Computed values

Formula  System  Functional  Remark  Surface energy [J/m2]
orthorhombic perovskite ZnGeO$_{3}$ (001)  d$_{slab}$ = 10.0 Å  SCAN+rVV10  doubtful: it includes the strain energy of another functional's geometry  1.65